Relaxed structures from a DFT study of the recoil ejection of O from the surface of bare bixbyite Y2O3(111)

They can include metastable forms, forms that only their symmetry keeps from distorting, and reference structures, such as a clean host or a free molecule. Many lattices were held, and may come from another functional. Learned potentials proposed many of the starting structures, and made any amorphous part.

A slab (72 O and 48 Y atoms), relaxed in r2SCAN with the first 40 atoms held:
120
Lattice="14.9658 0 0 -7.4829 12.9608 0 0 0 22" pbc="T T F"
O -0.028 6.558 2
O -1.793 9.699 2
O 1.81 9.658 2
O 3.585 6.307 2.317
O -3.818 6.697 2.316
O 0.222 12.912 2.317
O 9.199 3.11 2.449
O 10.955 0.029 2.457
O 5.573 3.434 2.451
O 2.027 3.454 2.459
O 7.666 6.412 2.45
O 9.457 9.473 2.458
Y -0.003 8.639 2.75
Y 7.278 2.026 2.811
Y 9.565 5.29 2.811
Y 5.596 5.64 2.811
Y -1.866 5.791 2.893
Y 3.394 8.45 2.894
Y -1.538 11.675 2.894
Y 11.103 2.109 3.04
Y 3.754 2.286 3.041
Y 1.62 5.535 3.039
Y 7.582 8.562 3.041
Y -3.504 8.785 3.039
Y 1.874 11.597 3.039
Y 0.317 2.337 3.259
Y -5.621 11.512 3.259
Y 5.294 12.068 3.259
O 1.976 0.774 3.368
O 13.301 1.325 3.368
O 7.161 10.857 3.368
O 5.379 0.816 3.641
O 11.563 4.25 3.64
O 5.496 7.889 3.642
O -0.355 4.382 3.806
O 3.86 10.463 3.805
O -3.515 11.072 3.805
O -1.696 7.598 4.076
O 1.743 7.694 4.076
O -0.058 10.624 4.076
O 7.555 2.283 4.982
O 5.68 5.271 4.982
O 9.205 5.402 4.982
O 10.995 1.901 5.219
O 3.628 2.483 5.219
O 7.816 8.572 5.22
O 0.29 2.111 5.441
O 2.005 5.128 5.368
O -4.048 8.655 5.368
O -5.803 11.648 5.441
O 2.033 12.133 5.368
O 5.503 12.157 5.441
Y 2.136 0.875 5.843
Y 5.578 1.338 5.815
Y 13.134 1.413 5.843
Y 11.012 4.162 5.814
Y 5.85 7.456 5.815
Y 7.169 10.668 5.843
Y -0.001 4.318 6.032
Y 7.48 4.319 6.026
Y -3.746 10.798 6.032
Y 3.738 10.801 6.032
Y 9.11 1.183 6.235
Y 3.949 4.475 6.235
Y 1.824 7.228 6.207
Y 9.38 7.298 6.235
Y -2.139 7.761 6.206
Y 0.305 10.927 6.207
O -0.294 6.528 6.617
O 1.97 9.443 6.617
O -1.686 9.946 6.617
O -2.011 3.513 6.689
O 5.44 9.464 6.689
O -3.439 12.941 6.688
O 7.143 0.06 6.828
O 11.336 6.156 6.827
O 3.96 6.739 6.828
O 5.756 3.234 7.074
O 9.281 3.368 7.073
O 7.403 6.354 7.074
O 13.211 0.944 7.973
O 1.692 1.044 7.973
O 7.538 10.968 7.973
O 0.344 4.258 8.258
O -3.971 10.529 8.257
O 3.617 11.131 8.258
O 9.463 0.75 8.407
O 3.398 4.386 8.407
O 9.579 7.82 8.407
O 1.658 7.312 8.703
O -1.983 7.864 8.703
O 0.315 10.74 8.702
Y -0.324 6.303 8.803
Y 2.18 9.529 8.802
Y -1.866 10.084 8.802
Y 7.379 0.074 9.008
Y -1.628 3.105 9.023
Y 11.206 6.353 9.008
Y 3.855 6.529 9.008
Y 5.602 9.999 9.023
Y -3.983 12.813 9.023
Y 11.564 0.189 9.164
Y 1.861 2.847 9.164
Y 9.362 2.999 9.245
Y 5.396 3.349 9.246
Y 7.682 6.608 9.246
Y 9.015 9.92 9.164
Y 7.48 12.959 9.303
O 7.294 2.223 9.613
O -2.036 5.184 9.605
O 9.388 5.205 9.612
O 5.758 5.527 9.613
O 4.005 8.606 9.605
O -1.978 12.127 9.605
O 3.811 1.942 9.75
O 11.372 2.33 9.75
O 7.256 8.684 9.75
O 0.021 2.076 10.06
O -5.698 11.899 10.061
O 5.668 11.942 10.061
